| crystal | case | functional | remark | result |
|---|---|---|---|---|
| vacancy-compensated Y-doped Pca2₁ HfO2, Y on 6.25% of cation sites and vacancies on 1.56% of O sites | (111) film, ε_xx = ε_yy = +1%, single SQS cell (Hf30Y2O63), lowest unconstrained switching pathway found, 32 f.u. switched | HSE06 on r²SCAN+rVV10 geometries | the saddle is unconfirmed | theoretical band-gap energy (at the transition state) 5.51 eV |
| vacancy-compensated Ba-doped Pca2₁ ZrO2, Ba on 6.25% of cation sites and vacancies on 3.12% of O sites | (001)-oriented film at -2% epitaxial strain, biaxial, one Zr30Ba2O62 special quasirandom structure, uniform switching through the Pbcm phase, oxygen ions passing through the cation planes | HSE06 on r²SCAN+rVV10 geometries | - | theoretical band-gap energy (at the transition state) 4.90 eV |
| zinc blende AlN with P on 2.08% of the anion sites | relaxed lattice, Al48PN47 simulation cell | DFT (PBEsol) | the same calculation in HSE06 missed its lab check | theoretical band-gap energy (counting any defect levels) 2.29 eV |
| AbC BcA-stacked parallel bilayer of CdI2-structured ZnBr2 on HfSe2 | site letters run upward, cations lowercase and anions uppercase, layers constrained to equal in-plane lattice constants | rev-vdW-DF2 | not checked against measurements | theoretical band-gap energy 0.50 eV |
| vacancy-compensated Sc-doped Pca2₁ HfO2, Sc on 12.5% of cation sites and vacancies on 3.12% of O sites | (001)-oriented film at 0% epitaxial strain, biaxial, one Hf28Sc4O62 special quasirandom structure, uniform switching through the Pbcm phase, oxygen ions passing through the cation planes | HSE06 on r²SCAN+rVV10 geometries | - | theoretical band-gap energy (at the transition state) 5.09 eV |
| rock salt Zn0.67Mg0.33O with Sn on 4.17% of the cation sites and compensating vacancies on 4.17% of the cation sites | stress-free, one quasi-random Zn28Mg16Sn2O48 cell | DFT-LDA | the same calculation in HSE06 missed its lab check | theoretical band-gap energy (counting any defect levels) 1.82 eV |
| antipolar orthorhombic (Pbca) HfO2 with Ba on 6.25% of the cation sites and Mo on 6.25% of the cation sites | stress-free, one quasi-random Hf28Ba2Mo2O64 cell | r2SCAN meta-GGA | not checked against measurements | theoretical band-gap energy (counting any defect levels) 1.61 eV |
| antipolar orthorhombic (Pbca) ZrO2 co-doped with 6.25 cat.% Ge and 6.25 cat.% Sn | stress-free, Zr28Ge2Sn2O64 SQS supercell, one configuration | r²SCAN+rVV10 | not checked against measurements | theoretical band-gap energy (counting any defect levels) 3.88 eV |